formula & case & theory & remark & result \\
\hline
H/Ge(110) surface, H-covered everywhere but the reaction site & reaction Si(SiH3)4(g) → Si(SiH3)3* + SiH3* (dissociative adsorption) at two bonded surface atoms (bare Ge and bare Ge), 1.36 nm² slab cell & transition-state theory on rev-vdW-DF2//r2SCAN+rVV10 & r2SCAN+rVV10 missed its lab check on barriers & log10 of the rate constant of crossing the barrier in s⁻¹ (from the adsorbed state, 300 °C) 3.8; log10 of the rate constant of crossing the barrier in s⁻¹ (from the adsorbed state, 400 °C) 5.1; log10 of the rate constant of crossing the barrier in s⁻¹ (from the adsorbed state, 500 °C) 6.1 \\
amorphous SiO2 with a surface OH density of 4.1 nm⁻² & reaction O-H* + O-Y(MeCp)2* → (O)2Y(MeCp)* + MeCpH (later ligand exchange; following O-H* + Y(MeCp)3 → O-Y(MeCp)2* + MeCpH; the grafted Y is bonded to one O and one OH of the surface), periodic cell with a 1.45 nm² cross section & transition-state theory on RPBE//r2SCAN+rVV10 & r2SCAN+rVV10 missed its lab check on barriers; one patch of a glass that a learned potential made; the products lie above the transition state; this method's largest rise lies between other states & log10 of the rate constant of crossing the barrier in s⁻¹ (from the start of the path, 100 °C) 3.0; log10 of the rate constant of crossing the barrier in s⁻¹ (from the start of the path, 200 °C) 4.9; log10 of the rate constant of crossing the barrier in s⁻¹ (from the start of the path, 300 °C) 6.2; log10 of the rate constant of crossing the barrier in s⁻¹ (from the start of the path, 400 °C) 7.1 \\
Si(100)-2×1 fully terminated by H–Si–Si–H dimers & reaction Si-H* + SiH3(NSi2H6) → Si-NSi2H6* + SiH4 (ligand's swap with surface hydrogen), periodic cell with a 1.18 nm² cross section & transition-state theory on HSE06-D3(BJ)//r2SCAN+rVV10 & not checked against measurements & log10 of the rate constant of crossing the barrier in s⁻¹ (from the adsorbed state, 300 °C) -2.6; log10 of the rate constant of crossing the barrier in s⁻¹ (from the adsorbed state, 400 °C) -0.6 \\
β-Si3N4(0001) with respective NH2 and NH surface densities of 6.0 and 6.0 nm⁻² & reaction N-H* + SiBr4 → N-SiBr3* + HBr (first ligand exchange), periodic cell with a 1.50 nm² cross section & transition-state theory on HSE06-D3(BJ)//r2SCAN+rVV10 & r2SCAN+rVV10 missed its lab check on barriers & log10 of the rate constant of crossing the barrier in s⁻¹ (from the adsorbed state, 300 °C) 9.2; log10 of the rate constant of crossing the barrier in s⁻¹ (from the adsorbed state, 400 °C) 9.6 \\